strained cells' stresses (r2SCAN) run on orthorhombic CdMgSeS in Pna21, temperature: 600, bands: hse06, carriers: electrons, doping: 19 finished: P-wave modulus (AMSET input) = 78 GPa
strained cells' stresses (r2SCAN+rVV10) run on orthorhombic ZnMg4Se5 in Cmc21, temperature: 900, bands: hse06, carriers: holes, doping: 19 finished: P-wave modulus (AMSET input) = 78 GPa
strained cells' stresses (r2SCAN) run on Ca3SnSe4 in R-3m, temperature: 600, bands: hse06, carriers: electrons, doping: 19 finished: P-wave modulus (AMSET input) = 97 GPa
strained cells' stresses (r2SCAN+rVV10) run on tetragonal cadmium diphosphide in I4122 finished: P-wave modulus (AMSET input) = 95 GPa
strained cells' stresses (r2SCAN+rVV10) run on ZrSnSe4 in Imm2, temperature: 600, bands: hse06, carriers: holes, doping: 19 finished: P-wave modulus (AMSET input) = 49 GPa
strained cells' stresses (r2SCAN) run on Ca3BN3 in P4/mmm finished: P-wave modulus (AMSET input) = 128 GPa
strained cells' stresses (r2SCAN+rVV10) run on monoclinic HfMgLi2S4 in C2/m, temperature: 600, bands: hse06, carriers: electrons, doping: 19 finished: P-wave modulus (AMSET input) = 110 GPa
strained cells' stresses (r2SCAN) run on Ruddlesden-Popper Ti2Ca3O7 finished: P-wave modulus (AMSET input) = 261 GPa